Simulation summary

* clean Si(100) (p(2×2), buckled dimers), one impact of a neutral 25 eV Cl atom, normal incidence, aimed 0.1 Å from the topmost Si atom, impact parameters 0.10 Å to top-layer Si and 1.82 Å to Si lying 1.4 Å below the top, slab temperature 0 K, depth measured from the topmost host atom (negative above it): r2SCAN molecular dynamics (remark: one trajectory, not a mean) gain in potential energy (at 0.8 fs) -0.74 eV, gain in potential energy (at 6.1 fs) -1.31 eV, gain in potential energy (at 11.3 fs) -2.57 eV, gain in potential energy (at 16.4 fs) -3.02 eV, gain in potential energy (at 22.2 fs) 9.45 eV, gain in potential energy (at 23.3 fs) 7.70 eV